DFT results

compound, space group, system, method, remark, result
SnGe₂O₆, C222, -, SevenNet-l3i5 (machine-learned potential), without LO-TO splitting, maximum zone-center phonon frequency (no LO-TO splitting) 958 cm⁻¹
BaSrHf₂O₆, Imm2, [100]–[010] shear strain: +2.25%, GGA-PBEsol, -, computed bandgap 3.8 eV
Ge3Si, P3m1, -1.5% biaxial strain in the (0001) plane, Tersoff (force field), -, strain energy per atom 6.104 meV per atom; mean biaxial stress (tension positive) -3.032 GPa
Cd₆As₃Bi, R3̄m, -, MACE-MPA-0 (machine-learned potential), -, lowest zone-center optical phonon frequency (negative if imaginary) -53.14 cm⁻¹
RbLiSe₂, P6₃/mmc, -, PBE+D4, -, conduction-band effective mass 0.63 mₑ
Ag4PdNiSn2, Pm, -2% biaxial strain in the (001) plane, revTPSS, -, electronic density of states near the Fermi level (within about 0.2 eV) 0.401 states/eV per atom
PtSe₂ (platinum(IV) selenide), -, "isolated sheet, in-plane uniaxial ε = -2.4%, ⊥ shortest lattice translation", GGA-PBE, -, conduction band minimum below the vacuum level 4.3 eV
Ir₂Pd, I4/mmm, -1.6% biaxial strain parallel to (001), PET-OMat-S (machine-learned potential), -, mean atomic volume 15 Å3/atom